AgOsCl₂F₆ in Cmmm, #65, osmium-189 Mössbauer spectra
functional: r2SCAN+rVV10
Os IS (vs. 189Ir source): 0.25 mm/s